DFT results

We ran r²SCAN+rVV10 on iron(III) oxyfluoride (FeOF) (#29) and found that its theoretical energy band gap is 2.00 eV.

We ran r²SCAN+rVV10 on Rb₂EuCuCl₆ (#139) and found that its theoretical energy band gap is 0.00 eV.

When CsIrO₄ (#15) is calculated with HSE06, the theoretical energy band gap is 1.88 eV.

When BaSrFe₂O₅ (#23) is calculated with r²SCAN+rVV10, the theoretical energy band gap is 1.66 eV.

We ran HSE06 on CrV₂I₆ (#12) and found that its theoretical energy band gap is 2.04 eV.

We ran an optimally tuned hybrid with spin-orbit coupling on ZnSO4 (I-4) and found that its theoretical energy band gap is 9.05 eV.

We ran r2SCAN on Ca₅GaSi₂ (#140) and found that its theoretical energy band gap is 0.00 eV.

When rhombohedral perovskite barium cerium oxide is calculated with r2SCAN, the theoretical energy band gap is 2.52 eV. When BaCeO3 (perovskite, Pnma) is measured, the band gap is 3.2 eV.

When PbMgP₂S₆ (#146) is calculated with HSE06, the theoretical energy band gap is 3.07 eV.

When AgPaF₆ (#166) is calculated with DD-r²SCANH with spin-orbit coupling, the theoretical energy band gap is 7.64 eV.

We ran r2SCAN on RbLaTiO₄ (#129) and found that its theoretical energy band gap is 2.85 eV.

We ran HSE06 on Cs2S3 (Cmc21) and found that its theoretical energy band gap is 2.42 eV.